## α-Al2O3 (R-3c), Rh on Al's site, net spin 2 μB at charge +2 and 1 μB at charge +1
HISS results
ΔQ (+2/+1): 1.09 amu^½ Å
largest atomic displacement between the +2 and +1 charge states: 0.13 Å

## monoclinic hafnium oxide, Tc incorporated on the Hf sublattice, net spin 2 μB at charge -1 and 1 μB at charge -2
HISS results
ΔQ (-1/-2): 1.60 amu^½ Å
largest atomic displacement between the -1 and -2 charge states: 0.11 Å

## β-trisilicon tetranitride (P63/m), Ag_i, N↑ − N↓ equivalent to 0 μB at q = +1 and 1 μB at q = 0
DD-r2SCAN results
ΔQ (+1/0): 1.17 amu^½ Å
largest atomic displacement between the +1 and 0 charge states: 0.14 Å

## interstitial O near the a-Al2O3/a-InGaZnO4 interface, 3.9 Å into the amorphous InGaZnO4 from interface 1, bonded to 1 Ga + 2 O at charge +2, bonded to 1 Ga + 2 In at charge -2
HSE06 results
remark: one site in one model; the glass itself may hold the carrier; this method missed its lab check; includes rebonding
ΔQ (0/-2): 15.4 amu^½ Å

## zinc-blende gallium monophosphide (F-43m), O_P, N↑ − N↓ equivalent to 1 μB at q = 0 and 0 μB at q = -1
DD-r2SCAN results
ΔQ (0/-1): 8.55 amu^½ Å
largest atomic displacement between the 0 and -1 charge states: 0.75 Å

## InGaZnO4 (P2/m), Al on Zn's site next to a vacancy of O, with its cations ordered, on the O site with 2 Ga + 2 Zn neighbours at a mean 2.03 Å, net spin 1 μB at charge +2 and 0 μB at charge +1, in a metastable form at charge +2
HSE06 results
remark: one charge is never the lowest (negative U); the pair isn't bound at some charges
ΔQ (+2/+1): 4.94 amu^½ Å
largest atomic displacement between the +2 and +1 charge states: 0.27 Å

## monoclinic ZrO2 (P21/c), W on Zr's site, net spin 2 μB at charge 0 and 3 μB at charge -1
HSE06 results
ΔQ (0/-1): 3.71 amu^½ Å
largest atomic displacement between the 0 and -1 charge states: 0.36 Å

## diamond-cubic germanium (Fd-3m), interstitial vanadium atom, N↑ − N↓ equivalent to 3 μB at q = +2 and 4 μB at q = +1
HISS results
ΔQ (+2/+1): 0.76 amu^½ Å
largest atomic displacement between the +2 and +1 charge states: 0.02 Å